DFT results

Compound, Symmetry, Case, Functional, Remark, Result
NaP3O4Br2, "Amm2, no. 38", -, PBEsol+D3(BJ), -, calculated band gap Eg 0.78 eV
Cu2HgSiSeS2Te, "Cm, no. 8", "+3% [001] uniaxial strain, lateral dimensions fixed", HSE, -, calculated band gap Eg 1.11 eV
Co3Mn2Ru2Ni, "P-4m2, no. 115", -, GGA-PBEsol, -, magnetization M 0.55 μ_B/atom
CoPdAs, "P4/nmm, no. 129", at the lattice parameters of CoCuAs, r²SCAN, -, DOS near EF (about ±0.2 eV) 0.308 states/eV per atom
Rh2Cu3Pt3, "C222, no. 21", -, GGA-PBEsol, -, DOS near EF (about ±0.2 eV) 1.229 states/eV per atom; G_VRH 83.23 GPa; polycrystalline Young's modulus (Hill) 224.1 GPa; Voigt-Reuss-Hill Poisson ratio ν_VRH 0.346; aggregate compressional wave velocity VP 4.823 km/s; transverse wave speed cT in a polycrystalline solid 2.341 km/s
IrSbTe, P21/c, -, TM, doubtful: it includes the strain energy of another functional's geometry, enthalpy of formation -0.42 eV per atom
Sc5RuAu4, P4/mmm, -, PET-OMat-S (machine-learned potential), -, volume 19.0 Å³ per atom
ZnTiGa2, "P4/mmm, no. 123", -, WC, -, DOS near EF (about ±0.2 eV) 0.273 states/eV per atom; average vF 7.045 10⁵ m/s; G_VRH 78.36 GPa; polycrystalline Young's modulus (Hill) 192.7 GPa; single-crystal elastic constant C11 215.5 GPa; single-crystal elastic constant C12 67.81 GPa
CaGeO3 wollastonite, "P-1, no. 2", "biaxially strained by +2.4% in the (001) plane, cell otherwise fixed", rigid-ion Morse (force field), -, E_strain 9.629 meV per atom; average in-plane stress (tensile positive) 4.242 GPa
Mo2Au, "I4/mmm, no. 139", under 10 GPa pressure, GGA-PBEsol, -, volume 15.2 Å³ per atom
La2SbSe, "Fd-3m, no. 227", -, GGA-PBEsol, -, enthalpy of formation -1.64 eV per atom
GaAl4P2As3, "I-4m2, no. 119", -, GGA-PBEsol, -, softest optical mode frequency at q = 0 (negative if unstable) 71.17 1/cm; mean high-frequency relative permittivity 9.597; long-wavelength refractive index n∞ averaged over polarisation directions 3.098
W5MoN6, "P3m1, no. 156", -, r²SCAN, -, crystal density 13.02 g cm⁻³; average nearest-neighbor distance 1.989 Å; a 2.906 Å; c 19.17 Å; mean distance between the molybdenum site and the 4 closest atoms 2.033 Å
Ta2W5, "C2/m, no. 12", -, CHGNet 0.3.0 (machine-learned potential), -, volume 16.7 Å³ per atom
GaAl3BSb5, R3m, -, r²SCAN, -, volume 27.2 Å³ per atom
Sc4InAl2N7, "R-3m, no. 166", under 1.5 GPa pressure, r²SCAN, -, volume 10.7 Å³ per atom